Simulation summary

| compound | symmetry | system | functional | remark | result |
|---|---|---|---|---|---|
| hexagonal Al5Co2 | P63/mmc | under biaxial strain of +2.4% in the (0001) plane, other dimensions fixed | MEAM (force field) | - | energy relative to the unstrained cell 10.90 meV/atom; mean in-plane stress, positive in tension 4.848 GPa |
| monoclinic GeSi4Sn3 | P2 | (001) in-plane biaxial strain of -2% | GFN1-xTB (tight binding) | - | energy relative to the unstrained cell 5.094 meV/atom; mean in-plane stress, positive in tension -1.679 GPa |
| double perovskite La2MgO6Ti | - | +1.6% [100] uniaxial strain, lateral dimensions fixed | CHGNet 0.3.0 (machine-learned potential) | - | energy relative to the unstrained cell 2.260 meV/atom; uniaxial stress, positive in tension 3.505 GPa |
| tetragonal HfO6Sr2Ti | P4mm | (001) in-plane biaxial strain of +4.5% | PBEsol | - | energy relative to the unstrained cell 52.05 meV/atom; mean in-plane stress, positive in tension 13.50 GPa |
| monoclinic As5Ga5InP | Cm | (010) in-plane biaxial strain of +1.5% | PBE | - | energy relative to the unstrained cell 3.967 meV/atom; mean in-plane stress, positive in tension 1.846 GPa |
| orthorhombic Cd3Se2Te2Zn | Cmm2 | +1.5% [010] uniaxial strain, lateral dimensions fixed | Stillinger-Weber (force field) | - | energy relative to the unstrained cell 1.747 meV/atom; uniaxial stress, positive in tension 1.248 GPa |
| rhombohedral BaHfN2 | R3m | (0001) in-plane biaxial strain of +2.4% | LDA | - | energy relative to the unstrained cell 13.37 meV/atom; mean in-plane stress, positive in tension 4.566 GPa |
| hexagonal CdS | - | uniaxial [11-20] strain of +3% | AM05 | - | energy relative to the unstrained cell 3.392 meV/atom; uniaxial stress, positive in tension 1.535 GPa |
| Zr2HfSnTe8 | - | sheet, -0.8% biaxial strain in its plane | PBE | - | energy relative to the unstrained cell 1.066 meV/atom; mean in-plane stress, positive in tension -0.449 N/m |
| monoclinic AlCu4In3O8 | C2/m | (001) in-plane biaxial strain of -0.75% | SevenNet-l3i5 (machine-learned potential) | - | energy relative to the unstrained cell 1.093 meV/atom; mean in-plane stress, positive in tension -1.774 GPa |
| trigonal Ag2AuIn | P3m1 | (11-20) in-plane biaxial strain of +2.4% | PBEsol | doubtful: it includes the strain energy of another functional's geometry | energy relative to the unstrained cell 11.12 meV/atom |
| NaScF4 | P-6 | -1% biaxial strain in the (11-20) plane | PET-OMat-S (machine-learned potential) | - | energy relative to the unstrained cell 0.887 meV/atom; mean in-plane stress, positive in tension -1.302 GPa |
| bromellite (BeO) | - | uniaxial [0001] strain of +1.5% | PBEsol | - | energy relative to the unstrained cell 2.001 meV/atom; uniaxial stress, positive in tension 6.584 GPa |
| karrooite (MgO5Ti2) | - | under biaxial strain of +2% in the (001) plane, other dimensions fixed | rigid-ion Morse (force field) | - | energy relative to the unstrained cell 11.41 meV/atom; mean in-plane stress, positive in tension 7.409 GPa |
| BiTeCl | - | sheet, +0.8% uniaxial strain along a shortest lattice vector | SCAN | - | energy relative to the unstrained cell 0.165 meV/atom; uniaxial stress, positive in tension 0.189 N/m |
| trigonal GaIn3Se2Te2 | P3m1 | (0001) in-plane biaxial strain of +1.6% | r2SCAN+D3(BJ) | - | energy relative to the unstrained cell 3.555 meV/atom; mean in-plane stress, positive in tension 1.142 GPa |